Computed values

With DFT-r2SCAN, we obtain for a Zn atom (bonded to 4 O; 3.45 Å from the defect) at interstitial H (charge -1; as a hydroxyl; nearest metals Ga at 2.6 Å, Zn at 2.6 Å, Zn at 2.7 Å, In at 3.0 Å and Ga at 3.2 Å) in amorphous InGaZnO<sub>4</sub> (remark: not checked against measurements; a learned potential made the glass; it may ionize in a larger cell; metals trap two of the electrons, and in HSE06 such forms are almost never as stable as charge +1; includes a lasting rearrangement of the glass; without the cell's charged background, about 0.2 eV higher per unit of positive charge; with the core hole its sign may differ) a ΔE<sub>B</sub>(Zn 1s, initial state) with respect to the pristine-film Zn average of 0.00 eV and an initial-state Zn 1s core-level binding energy shift relative to the same atom in the defect-free structure of -0.03 eV.